DFT results

GaZn2Pd5Ca2 (space group P4/mbm, #127); r2SCAN meta-GGA; mean Bader effective charge QB of Ca: 1.38 e; mean Bader effective charge QB of Pd: -0.69 e; mean Bader effective charge QB of Zn: 0.16 e; mean Bader effective charge QB of Ga: 0.37 e
NiNd2O4 (space group Cmce, #64); r2SCAN+U; mean Bader effective charge QB of Nd: 2.16 e; mean Bader effective charge QB of Ni: 1.26 e; mean Bader effective charge QB of O: -1.39 e
C20H24CdCl2N8 (space group P-1); r2SCAN+rVV10; mean Bader effective charge QB of Cd: 1.26 e; mean Bader effective charge QB of C: 0.30 e; mean Bader effective charge QB of N: -1.30 e; mean Bader effective charge QB of H: 0.20 e; mean Bader effective charge QB of Cl: -0.73 e
Fe6VSi (space group P4/mmm, #123); r2SCAN meta-GGA; mean Bader effective charge QB of V: 0.92 e; mean Bader effective charge QB of Fe: -0.11 e; mean Bader effective charge QB of Si: -0.26 e
Rb3NpO4(OH)2·3H2O (space group C2/c, #15); r2SCAN meta-GGA; mean Bader effective charge QB of Rb: 0.89 e; mean Bader effective charge QB of Np: 2.91 e; mean Bader effective charge QB of O: -1.16 e; mean Bader effective charge QB of H: 0.61 e
In2RuSc (space group Cmcm, #63); r2SCAN meta-GGA; mean Bader effective charge QB of Sc: 1.50 e; mean Bader effective charge QB of Ru: -1.24 e; mean Bader effective charge QB of In: -0.13 e
Mn7Zr5 (space group P-1, #2); r2SCAN meta-GGA; mean Bader effective charge QB of Zr: 0.92 e; mean Bader effective charge QB of Mn: -0.66 e
Hf2TaGa2 (space group P4/mbm); r2SCAN meta-GGA; mean Bader effective charge QB of Hf: 1.34 e; mean Bader effective charge QB of Ta: 0.09 e; mean Bader effective charge QB of Ga: -1.39 e
ScVO4 (space group P21/c); r2SCAN meta-GGA; mean Bader effective charge QB of Sc: 2.14 e; mean Bader effective charge QB of V: 2.40 e; mean Bader effective charge QB of O: -1.13 e
TaTcS4 (space group Pm); r2SCAN+rVV10; mean Bader effective charge QB of Ta: 1.88 e; mean Bader effective charge QB of Tc: 0.90 e; mean Bader effective charge QB of S: -0.69 e
Rh5NiSe8 (space group F-43m, #216); r2SCAN meta-GGA; mean Bader effective charge QB of Ni: 0.37 e; mean Bader effective charge QB of Rh: 0.28 e; mean Bader effective charge QB of Se: -0.22 e
Cs3WCl2F6 (space group C2/m); r2SCAN+U; mean Bader effective charge QB of Cs: 0.90 e; mean Bader effective charge QB of W: 3.19 e; mean Bader effective charge QB of Cl: -0.85 e; mean Bader effective charge QB of F: -0.70 e
Sn7Co2Y3 (space group Cmmm, #65); r2SCAN meta-GGA; mean Bader effective charge QB of Y: 1.61 e; mean Bader effective charge QB of Co: -0.66 e; mean Bader effective charge QB of Sn: -0.50 e
C16H11AgF2N3O2P (space group P-1, #2); r2SCAN+rVV10; mean Bader effective charge QB of Ag: 0.65 e; mean Bader effective charge QB of C: 0.18 e; mean Bader effective charge QB of P: 3.86 e; mean Bader effective charge QB of O: -1.53 e; mean Bader effective charge QB of N: -1.31 e; mean Bader effective charge QB of H: 0.11 e
Rb3BS3 (space group P21/c, #14); r2SCAN+rVV10; mean Bader effective charge QB of Rb: 0.81 e; mean Bader effective charge QB of B: 1.69 e; mean Bader effective charge QB of S: -1.37 e
K3Bi3SnTe8 (space group R-3m); r2SCAN+rVV10; mean Bader effective charge QB of K: 0.79 e; mean Bader effective charge QB of Bi: 0.88 e; mean Bader effective charge QB of Sn: 0.95 e; mean Bader effective charge QB of Te: -0.75 e
SiP2O7 (space group P21/c); r2SCAN meta-GGA; mean Bader effective charge QB of Si: 3.39 e; mean Bader effective charge QB of P: 3.95 e; mean Bader effective charge QB of O: -1.61 e
Ni3Co13 (space group Amm2, #38); r2SCAN meta-GGA; mean Bader effective charge QB of Co: 0.04 e; mean Bader effective charge QB of Ni: -0.16 e
NaYb2TaO6 (space group Pmn21); r2SCAN meta-GGA; mean Bader effective charge QB of Na: 0.88 e; mean Bader effective charge QB of Yb: 2.17 e; mean Bader effective charge QB of Ta: 3.01 e; mean Bader effective charge QB of O: -1.37 e
Pb4BaS5 (space group Immm, #71); r2SCAN+rVV10; mean Bader effective charge QB of Ba: 1.45 e; mean Bader effective charge QB of Pb: 1.05 e; mean Bader effective charge QB of S: -1.13 e
UY4As5 (space group I4/m, #87); r2SCAN meta-GGA; mean Bader effective charge QB of Y: 1.81 e; mean Bader effective charge QB of U: 1.70 e; mean Bader effective charge QB of As: -1.79 e
Sc5RuAl2 (space group Pbam); r2SCAN meta-GGA; mean Bader effective charge QB of Sc: 1.31 e; mean Bader effective charge QB of Ru: -2.86 e; mean Bader effective charge QB of Al: -1.84 e
BiRhS (space group P213); r2SCAN meta-GGA; mean Bader effective charge QB of Bi: 0.72 e; mean Bader effective charge QB of Rh: -0.04 e; mean Bader effective charge QB of S: -0.68 e
In9Pt13 (space group C2/m, #12); r2SCAN meta-GGA; mean Bader effective charge QB of Pt: -0.67 e; mean Bader effective charge QB of In: 0.96 e